| crystal | symmetry | case | theory | remark | structural relaxation energy of the q = 0 state from the atomic positions of the q = -1 state [eV] | Huang–Rhys factor in charge state 0, starting from the geometry of charge state -1 | ħω_eff, charge state q = 0, along the 0/-1 configuration coordinate [meV] | structural relaxation energy of the q = -1 state from the atomic positions of the q = 0 state [eV] | Huang–Rhys factor in charge state -1, starting from the geometry of charge state 0 | ħω_eff, charge state q = -1, along the 0/-1 configuration coordinate [meV] |
|---|---|---|---|---|---|---|---|---|---|---|
| monoclinic ZrO2 | P2_1/c, no. 14 | point defect Hg_Zr, net spin 0 μB at charge 0 and 1 μB at charge -1, in a metastable form at charge -1 | HISS | one charge is never the lowest (negative U); such values missed their lab check | 1.63 | 91 | 15 | 1.35 | 80 | 14 |